Computed values

compound; space group; case; theory; result
CaGeO3 perovskite; Pnma, no. 62; for T = 600 K; DFT (r2SCAN); "lattice thermal conductivity 4.7 W/mK; κ_L (isotopically pure) 4.7 W/mK; κ_lat (grain size 100 nm) 4.0 W/mK; thermal diffusivity due to phonons 1.3 mm²/s; volumetric specific heat at constant volume 3.71 MJ/(m³ K); heat-capacity-weighted anharmonic linewidth (% of frequency) 4.9"
Ca2BaO3; P-3m1, no. 164; for T = 300 K; DFT (r2SCAN); "lattice thermal conductivity 4.0 W/mK; κ_L (isotopically pure) 4.0 W/mK; κ_lat (grain size 100 nm) 3.1 W/mK; thermal diffusivity due to phonons 1.7 mm²/s; volumetric specific heat at constant volume 2.28 MJ/(m³ K); heat-capacity-weighted anharmonic linewidth (% of frequency) 3.5"
KFe2Se3; Cmcm; at 300 K; DFT (r2SCAN); "lattice thermal conductivity 0.58 W/mK; κ_L (isotopically pure) 0.59 W/mK; κ_lat (grain size 100 nm) 0.55 W/mK; thermal diffusivity due to phonons 0.38 mm²/s; volumetric specific heat at constant volume 1.51 MJ/(m³ K); heat-capacity-weighted anharmonic linewidth (% of frequency) 8.0"
Ba3Te4O11; P-1, no. 2; for T = 300 K; DFT (r2SCAN); "lattice thermal conductivity κ_L in the a direction 0.85 W/mK; LTC along the b-axis 0.68 W/mK; phonon thermal conductivity parallel to c 0.72 W/mK"